First-principles data

Formula	Symmetry	System	Theory	Remark	Result
Ru(0001) with 1 ML of H in fcc sites	-	N atom (in a molecule with no bond to the surface; bonded to 2 C and Si) of intact adsorbed SiMe3(NEt2), areal coverage of 0.99 per square nanometer	PBEsol ΔSCF on r2SCAN+rVV10 geometries	not checked against measurements; at best metastable, as a reacted form is lower; the hole is probably overscreened in this small cell	core-level N 1s binding-energy shift (relative to N bonded to 2 C and Si in gaseous SiMe3(NEt2), after adding the adsorbate-free surface's work function) -0.75 eV
pristine copper (111) substrate	-	N atom (in C6H18N3Sn; bonded to 2 C and Sn; one of 2 alike) of reacted Sn(NMe2)4 (split into C6H18N3Sn (on Cu) and C2H6N (on Cu)), areal coverage of 0.67 per square nanometer	r2SCAN ΔSCF on r2SCAN+rVV10 geometries	not checked against measurements; other products may be lower	work-function-corrected N 1s binding energy shift (adsorbate-free surface Φ added) from N bonded to 2 C and Sn in tetrakis(dimethylamido)tin(IV) vapour -1.05 eV; N 1s initial-state CLS (vs. N bonded to 2 C and Sn in gas-phase TDMASn, adsorbate-free surface work function added) 0.80 eV; final-state (screening) part of the N 1s shift (relative to N bonded to 2 C and Sn in gaseous Sn(NMe2)4, after adding the adsorbate-free surface's work function) -1.85 eV
Si$_3$N$_4$/GaN stack with interfaces on the polar GaN faces	-	N atom (bonded to 3 Si at 1.74 to 1.87 Å; 3.5 Å from the defect's centre; 3.7 Å into the amorphous Si3N4 from the interface at the Ga face (0001) of GaN) at an N vacancy (charge -1; 5.3 Å into the amorphous Si3N4 from the interface at the N face (000-1) of GaN) in a stack	r2SCAN ΔSCF on HSE06 geometries	atoms' shifts narrowly missed their lab check; one small model of the interface; includes this model's interface dipole	N 1s BE shift (reference: mean line position inside defect-free GaN) -0.44 eV
hydroxylated monoclinic HfO2(001), with 7.6 bridging OH per nm²	-	N atom (bonded to 2 H and N, and to Hf of the surface; donating an H bond to O) of intact adsorbed N2H4, coverage 0.95 per nm²	PBEsol ΔSCF on r2SCAN+rVV10 geometries	not checked against measurements	N 1s core-level shift (CLS) from the line of N with bonds to 2 H and to N in gas-phase N$_2$H$_4$ -0.29 eV
pristine tantalum (110) substrate	-	N atom (in C6H18N3Si; bonded to 2 C and Si, and to Ta of the surface; one of 2 alike) of reacted SiH(NMe2)3 (split into C6H18N3Si (on Ta) and H (on Ta)), areal coverage of 0.81 per square nanometer	RPBE ΔSCF on r2SCAN+rVV10 geometries	not checked against measurements; other products may be lower	N 1s CLS (ref.: N bonded to 2 C and Si in SiH(NMe2)3 gas, WF of adsorbate-free surface added) 0.06 eV
Si$_{0.5}$Ge$_{0.5}$(100)-(2×1) with the dangling bond of every dimer atom saturated by one Cl	-	N atom (bonded to 2 C, and to Ge of the surface) of intact adsorbed pyridine, areal coverage of 0.82 per square nanometer	r2SCAN ΔSCF on r2SCAN+rVV10 geometries	not checked against measurements; one random arrangement of the alloy; a bond of the surface opens; less sure, as electrons probably drifted into a level that the hole pulls down	N 1s binding energy shift referenced to N bonded to 2 C in gaseous C5H5N 1.68 eV; final-state (screening) part of the N 1s shift (relative to N bonded to 2 C in gaseous pyridine) -2.36 eV
hydroxylated monoclinic ZrO2(-111), with 4.5 bridging OH per nm²	-	N atom (in C4H13N2Si; bonded to 2 C and Si, and to Zr of the surface) of the adsorbed product of the step O-H* + SiH(NMe2)3 → O-SiH(NMe2)2* + HNMe2, coverage 0.75 per nm²	PBEsol ΔSCF on r2SCAN+rVV10 geometries	not checked against measurements; the product may have lower forms	N 1s binding energy shift with respect to N bound to 2 C and one Si in gaseous tris(dimethylamino)silane -0.02 eV
(0001)-oriented β-Si$_3$N$_4$ with surface concentrations of 6.0 × 10¹⁴ NH$_2$/cm² and 6.0 × 10¹⁴ NH/cm²	-	N atom (in C2CoNO3; bonded to O and Co) of the adsorbed product of the step Co(CO)3(NO) → Co(CO)2(NO)* + CO, areal coverage of 0.67 per square nanometer	HSE06 ΔSCF on r2SCAN+rVV10 geometries	not checked against measurements; the product may have lower forms; less sure, as electrons probably drifted into a level that the hole pulls down	N 1s core-electron binding energy shift (ΔCEBE) relative to the N with bonded neighbours O and Co in Co(CO)$_3$(NO) vapour -3.25 eV
OH-terminated α-cristobalite SiO$_2$(101) bearing 4.9 single Si–OH groups per square nanometer	-	N atom (in C7H17HfN2O2; bonded to 2 C and Hf; one of 2 alike) of the adsorbed product of the step O-Hf(NEtMe)3* + HCOOH → O-Hf(NEtMe)2(O2CH)* + HNEtMe (earlier: Hf(NEtMe)4 binds at O-H and loses NEtMe as HNEtMe), areal coverage of 0.61 per square nanometer	PBEsol ΔSCF on r2SCAN+rVV10 geometries	not checked against measurements; the product may have lower forms	N 1s binding energy shift vs. N bound to 2 C and Hf in gaseous TEMAH 0.54 eV
2H-MoS$_2$	P6$_3$/mmc	chlorine–nitrogen defect pair (Cl$_{S}$–N$_{S}$), 2H polytype, at the measured lattice, charge 0, atom: N with 3 Mo at 1.99 to 2.00 Å, part of the defect	HSE06 ΔSCF on r2SCAN geometries	such values missed their lab check	N 1s core-level shift with respect to N_S in the -1 charge state 0.64 eV
bare 4H-polytype SiC(11$\bar{2}$0)	-	N atom (bonded to 2 C and Si, and to Si of the surface) of intact adsorbed SiMe3(NMe2), areal coverage of 0.93 per square nanometer	r2SCAN ΔSCF on r2SCAN+rVV10 geometries	not checked against measurements; at best metastable, as a reacted form is lower	ΔBE(N 1s) vs. N bonded to 2 C and 1 Si in Me3SiNMe2(g) 1.74 eV; N 1s BE shift (initial-state only, vs. N bound to 2 C and Si in TMSDMA gas) 3.67 eV; screening part of the nitrogen 1s core-level shift measured from N with 2 C and one Si as bonded neighbours in SiMe3(NMe2) vapour -1.93 eV
(001)-oriented anatase TiO$_2$ after surface hydroxylation (4.7 × 10¹⁴ terminal OH groups/cm²)	-	N atom (in C6H16N2Ti; bonded to 2 C and Ti; one of 2 alike) of the adsorbed product of the step O-H* + O-Ti(NEtMe)3* → (O)2Ti(NEtMe)2* + HNEtMe (earlier: Ti(NEtMe)4 binds at O-H and loses NEtMe as HNEtMe), areal coverage of 0.78 per square nanometer	HSE06 ΔSCF on r2SCAN+rVV10 geometries	not checked against measurements; the real surface's full reconstruction is left out; the product may have lower forms	core-level N 1s binding-energy shift (relative to N bonded to 2 C and Ti in gaseous Ti(NEtMe)4) 0.47 eV